{"formula": "Sb at the Σ5 (001) twist GB in fcc Cu", "case": "A = 0.64 nm² per solute", "xc": "DFT-r2SCAN", "remark": "this method missed its lab check", "segregation energy from a substitutional site in bulk Cu (negative if bound) (most stable site) [eV]": -0.72}